First-principles data

Task: estimate the DFT (PBEsol) result for NiZn₂Si (I4̄m2).
Answer: D(E) averaged from about 0.2 eV below to about 0.2 eV above EF 0.487 states/eV per atom and average band velocity magnitude at EF 5.794 10⁵ m/s

Task: estimate the DFT (PBEsol) result for Ru₂Co₂Ni (P2/m) ((001) biaxial strain, ε = -1%).
Answer: D(E) averaged from about 0.2 eV below to about 0.2 eV above EF 1.256 states/eV per atom, spin polarization ratio near the Fermi energy -25.93 %, largest single-site spin moment (m_max) 1.743 Bohr magnetons, E_strained − E_unstrained 4.332 meV per atom and average in-plane normal stress (+ tensile, − compressive) -6.097 GPa

Q: What does DFT (LDA) give for LaNiCuGa (R3m)?
A: The D(E) averaged from about 0.2 eV below to about 0.2 eV above EF is 0.699 states/eV per atom and the average band velocity magnitude at EF is 3.988 10⁵ m/s.

Task: estimate the DFT (LDA) result for TaWCu₂ (Pm).
Answer: D(E) averaged from about 0.2 eV below to about 0.2 eV above EF 0.474 states/eV per atom, average band velocity magnitude at EF 4.384 10⁵ m/s, isotropically averaged Drude plasma energy 4.691 eV and ρ × λ (directional average) 11.99 10⁻¹⁶ Ω m²

Q: What does hybrid DFT (HSE06) give for Ti₃Si (I4/mmm) (same cell size and shape as Ti₃Ge)?
A: The D(E) averaged from about 0.2 eV below to about 0.2 eV above EF is 0.601 states/eV per atom and the average band velocity magnitude at EF is 3.567 10⁵ m/s.

Task: estimate the LDA (VWN) result for hafnium digermanide (HfGe₂) (Fddd).
Answer: D(E) averaged from about 0.2 eV below to about 0.2 eV above EF 0.336 states/eV per atom

Q: What does WC give for Rh₅Cd (P4/mmm) ([110] axis strained uniaxially by -1.2%)?
A: The D(E) averaged from about 0.2 eV below to about 0.2 eV above EF is 1.308 states/eV per atom.

Q: What does r²SCAN+rVV10 give for In6Al2O (Fm-3m)?
A: The D(E) averaged from about 0.2 eV below to about 0.2 eV above EF is 0.415 states/eV per atom.